interstitial N2 in a-InGaZnO4, vs. gas-phase N2, Fermi level set to the CB edge, site by a void, relaxed structure for q = 0: N2 molecule, zero metal coordination on each N
functional: HSE06
remark: a learned potential made the glass; not checked against measurements; without dispersion; one site in one model
E_form, charge state 0: 0.70 eV

reaction CHCC* → CH* + C2* on Si-terminated IrSi(011) (axes b < a < c)
functional: harmonic transition-state theory on rev-vdW-DF2
remark: this method missed its lab check on barriers
log10(kf/s⁻¹) at 200 °C: -2.9
log10(kf/s⁻¹) at 300 °C: -0.1
log10(kf/s⁻¹) at 400 °C: 1.8
log10(k_rev/s⁻¹) at 300 °C, per site at unit coverages: 7.9

dried a-SiO2 with strained, exposed Si sites and 1.4 free OH/nm², MoO2Cl2 adsorbed on a full inhibitor layer of (dimethylamino)trimethylsilane (bound by SiMe3(NMe2) → SiC3H9* + C2H6N*; 0.7 per nm²), in-plane cell area 1.45 nm², pressure of the gas 10 Pa
functional: transition-state theory on HSE06-D3(BJ)//r2SCAN+rVV10
remark: not checked against measurements; one patch of a glass that a learned potential made; the slab has a lower form; with estimated vibrations
log10 of the equilibrium site occupancy (fraction of sites) by the intact molecule at 400 °C, neglecting reactions: -5.7

the gas-phase dissociation SnH2(NH3) → SnH(NH3) + H
functional: CCSD(T)//ωB97X-D3(BJ)
remark: not checked against measurements
energy required to break the bond at T = 0 K: 2.76 eV

δ-ZnCl2 (100) slab, reaction Zn* + Cl* + H(Me2amd)(g) → Zn(Me2amd)* + HCl(g) (Me2amd = N,N'-dimethylacetamidinate) at a top Zn atom (originally bonded to 4 Cl), surface unit cell of 1.82 nm²
functional: rev-vdW-DF2//r2SCAN+rVV10
remark: not checked against measurements
ligand-uptake reaction energy: 0.27 eV

gaseous CF⁻, triplet, anion of: carbon monofluoride
functional: B2GP-PLYP-D3(BJ)//ωB97X-D3(BJ)
remark: the singlet is spin-contaminated, so the true gap is probably about twice this
singlet–triplet splitting ΔEST (singlet minus triplet, no ZPE): 0.37 eV

the transition state of the gas-phase protolysis Ga(C2H5)3 + CH3OH → Ga(C2H5)2(CH3O) + C2H6, singlet path
functional: ωB97X-D3(BJ)
modulus of the imaginary frequency ω‡: 1379 1/cm
gallium–hydrogen interatomic distance for the additional bond joining the reactants: 1.85 Å
MBO of the extra Ga–H bond between the two reactants: 0.12
overall charge on the first reactant's atoms by Hirshfeld (stockholder) partitioning: 0.05 e

aqueous cleavage of the Si-O bond of Si(CH3)3-OSiH3 (a cluster model of a low-k organosilicate) by water (helped by acetic acid), direct reaction in 1 M etchant without forming an adduct, 3 extra explicit solvent waters
functional: B3LYP-D4/C-PCM
remark: this method missed its lab check
free energy difference at 25 °C between the two points that fix the ωB97M-V barrier (upper minus lower): 110.0 kJ/mol

gaseous TaO(NH2)2, name: diamidooxotantalum
functional: binary-encounter-Bethe (BEB) theory on Hartree-Fock orbitals with an ωB97M-V threshold
remark: not checked against measurements; Hartree-Fock's electronic state may differ from DFT's
Maxwell-averaged electron ionisation rate coefficient ⟨σv⟩ at Te = 2 eV: 4.5e-16 m³/s
Maxwell-averaged electron ionisation rate coefficient ⟨σv⟩ at Te = 3 eV: 2.8e-15 m³/s
Maxwell-averaged electron ionisation rate coefficient ⟨σv⟩ at Te = 5 eV: 1.6e-14 m³/s
Maxwell-averaged electron ionisation rate coefficient ⟨σv⟩ at Te = 10 eV: 7.6e-14 m³/s

gas-phase dissociative ionization e⁻ + InH(NEtMe) → InH⁺ + NEtMe + 2 e⁻
functional: ωB97M-V//ωB97X-D3(BJ)
remark: not checked against measurements
thermochemical threshold at 0 K: 9.07 eV

surface reaction CH2CH_ads → C2H2_ads + H_ads on Al3Sc(111), Al/Sc termination
functional: optB88-vdW//rev-vdW-DF2
remark: the same calculation in rev-vdW-DF2 missed its lab check
ETS − EIS, with the adsorbed reactant as initial state: 0.46 eV

amorphous In-Ga-Zn oxide (In:Ga:Zn = 3:2:1), Zn atom (bonded to 4 O; to 5 O without the defect; 3.18 Å from the defect) at an O vacancy holding two H (charge +2; as one H on metal and a hydroxyl; the missing O was bonded to 2 In and 1 Zn; nearest metals In at 1.9 Å, Zn at 2.3 Å, In at 2.6 Å, Ga at 2.9 Å and Ga at 3.3 Å)
functional: HSE06 on r2SCAN geometries
remark: such values missed their lab check; a learned potential made the glass
⁶⁷Zn NQCC (C_Q): 12.4 MHz

free pair of neutral chromium and tin atoms, lowest state found, referenced to the free atoms
functional: scalar-relativistic MP2
remark: not checked against measurements; less sure, as one determinant describes the pair poorly
V(r = 1.3 Å): 47.18 eV

free pair of neutral nitrogen and tellurium atoms, lowest state found, referenced to the free atoms
functional: scalar-relativistic Hartree-Fock
remark: not checked against measurements
V(r = 0.15 Å): 11847.8 eV
V(r = 0.2 Å): 6861.4 eV
V(r = 0.25 Å): 4249.2 eV
V(r = 0.3 Å): 2796.3 eV
V(r = 0.35 Å): 1947.1 eV
V(r = 0.4 Å): 1410.3 eV

H interstitial in amorphous Ga-Zn-O (Ga:Zn = 1:2), sample #5 (156 atoms), Fermi level at the CBM, relative to ½H2
functional: r²SCAN
remark: a learned potential made the glass; not checked against measurements; includes a lasting rearrangement of the glass
energy of formation at the most favourable site as a hydroxyl group with two neighbouring trapped electrons (charge -1): -0.26 eV

amorphous In-Ga-Zn-O (In:Ga:Zn = 4:1:1), In atom (bonded to 6 O; 3.77 Å from the defect) (the lower in coupling of 2 such) at an O vacancy (charge +2; the missing O was bonded to 2 In, 1 Ga and 1 Zn; nearest metals Ga at 2.3 Å, In at 2.3 Å, In at 2.5 Å, Zn at 2.7 Å and In at 3.6 Å)
functional: r²SCAN
remark: such values missed their lab check, which had only other elements; a learned potential made the glass; includes a lasting rearrangement of the glass
C_Q(¹¹⁵In): -115 MHz
EFG asymmetry parameter η: 0.86

Si-N bond breaking by acid hydrolysis (H3O⁺ in water, Si3N4 cluster model SiF3-N(SiH3)2), associative pathway, 3 additional explicit waters, etchant concentration 1 mol/L
functional: DLPNO-CCSD(T)/CBS//B3LYP-D4 plus ωB97M-V/SMD solvation
remark: this method missed its lab check; in ωB97M-V/SMD it lies below a neighboring minimum, so is no barrier from that side
Gibbs energy ΔG at 25 °C of transition state 2 (2 hydrogen transfers) referenced to infinitely separated reactants: 70.5 kJ/mol

elementary step CH3C(CH)OH* + * → CH3C(C)OH* + H* on Rh(111)
functional: r2SCAN+rVV10//rev-vdW-DF2
remark: the same calculation in rev-vdW-DF2 missed its lab check; the slab's lower magnetic state isn't used
ETS − EIS, with the adsorbed reactant as initial state: 0.20 eV

trimolybdenum silicide (Mo3Si) (#223), tungsten-on-molybdenum substitution (WMo)
functional: r2SCAN + defect scattering theory
remark: not checked against measurements; spin-orbit coupling would change it
dilute-limit defect resistivity per at.%: 0.126 μΩ cm per at.%

zinc-blende BP (F-43m), interstitial Si
functional: HSE06
remark: a lower state may be missing; a charge may not be stable; this method missed its lab check on levels
zero-phonon line for electron capture in charge state +1: 1.19 eV
relaxation energy for electron capture in charge state +1: 0.07 eV
peak photon energy emitted if electron capture by the +1 charge state is radiative: 1.12 eV
emission linewidth at 300 K for electron capture by the +1 charge state: 0.14 eV

pristine GaAs(001) c(4×4)β, reaction AsH3(g) → AsH2* + H* (dissociative adsorption) at the two atoms of one dimer (bare As and bare As), middle dimer of the dimer group, 1.28 nm² slab cell
functional: transition-state theory on RPBE//r2SCAN+rVV10
remark: r2SCAN+rVV10 missed its lab check on barriers
log rate (base 10, s⁻¹ per free site) with the gas at 1 Torr as the initial state, at 400 °C: -10.0
log rate (base 10, s⁻¹ per free site) with the gas at 1 Torr as the initial state, at 550 °C: -7.5
log rate (base 10, s⁻¹ per free site) with the gas at 1 Torr as the initial state, at 700 °C: -5.8

aqueous cleavage of the Si-P bond of SiH2(OH)-PH2 (a cluster model of phosphorus-doped silicon) by F⁻, associative pathway, 3 additional explicit waters, etchant concentration 1 mol/L
functional: LC-ωPBE-D3(BJ)/SMD//B3LYP-D4
remark: this method missed its lab check
overall free-energy barrier ΔG‡ (25 °C, largest climb from the reactants or any earlier minimum): 57.2 kJ/mol
log10 of the reaction rate per bond in 1/s from the Eyring equation at 25 °C with 1 M etchant: 2.8

the gas-phase reaction CH3CH2CH2N(CH3)CH3 → CH3N(CH2)CH3 + C2H5
functional: ωB97M(2)//PBE0-D3(BJ)
remark: not checked against measurements
heat of reaction, ΔH, at 298 K: 338.6 kJ/mol

Br_ad on W(110)
functional: RPBE//rev-vdW-DF2
remark: the same calculation in rev-vdW-DF2 missed its lab check
ΔE_ads (negative for stable adsorption): -3.30 eV
E_form using HBr gas and H2 gas as references: -1.71 eV